* 2H-aluminum nitride, pair made of a Ca substitutional on Al and a Be substitutional on Al (Ca(Al)–Be(Al)), charge -1, spin 1/2, about C1 symmetry, nucleus: N with 1 Be at 1.80 Å and 3 Al at 1.88 to 1.89 Å, 2.62 Å from the atom with the most spin: PBEsol on HSE06 geometries isotropic ¹⁴N hyperfine coupling a 12.4 MHz, axial ¹⁴N hyperfine coupling b (A∥ = a + 2b) 7.31 MHz, quadrupole coupling eQVzz/h of ¹⁴N 0.87 MHz, net spin on the atom (in its Voronoi cell) 0.143 electrons